1. an extra S atom in amorphous WSi2, in one cell, at the highest saddle of the easiest endless path, with nearby atoms Si 2.11, Si 2.12, Si 2.34, W 2.72 Å away, without zero-point energy: r2SCAN (remark: not checked against measurements; for H in metallic glasses such barriers are mostly above the measured ones; a learned potential made the glass) permeability activation energy E_Φ per atom referenced to ³S2(g) 2.58 eV
2. one additional C atom incorporated in an amorphous Mo2C matrix, in one cell, at the highest saddle of the easiest endless path, with nearby atoms C 1.41, Mo 2.05, Mo 2.07, Mo 2.08, Mo 2.60 Å away, without zero-point energy: PBEsol on rescaled r2SCAN geometries (remark: not checked against measurements; exchange with the host's own atoms wasn't searched, and may be easier; for H in metallic glasses such barriers are mostly above the measured ones; a learned potential made the glass) permeation activation energy per atom relative to diamond 2.22 eV, diffusion activation energy E_D 2.34 eV
3. one additional Cl atom incorporated in an amorphous W4N matrix, one cell, maximum saddle on the easiest long-range path, surrounding W at 2.25, 2.28, 2.40, 2.47 Å, zero-point energy excluded: PBEsol on rescaled r2SCAN geometries (remark: not checked against measurements; for H in metallic glasses such barriers are mostly above the measured ones; a learned potential made the glass) permeability activation energy E_Φ per atom referenced to Cl2(g) 4.08 eV
4. one additional B atom incorporated in an amorphous Al60Ti40 matrix, in one cell, at the highest saddle of the easiest endless path, with nearby atoms Ti 2.08, Al 2.10, Al 2.13, Ti 2.14, Ti 2.14 Å away, without zero-point energy: PBEsol on rescaled r2SCAN geometries (remark: not checked against measurements; a learned potential made the glass) E_perm per atom vs. α-rhombohedral B 1.03 eV, diffusion activation energy E_D 1.98 eV
5. one additional Ar atom incorporated in an amorphous Ti35Al15N50 matrix, in one cell, at the highest saddle of the easiest endless path, with nearby atoms Ti 2.20, Al 2.32, Ti 2.33, N 2.41 Å away, without zero-point energy: PBEsol on rescaled r2SCAN geometries (remark: not checked against measurements; for H in metallic glasses such barriers are mostly above the measured ones; a learned potential made the glass) E_a,perm per atom (Ar gas reference) 7.21 eV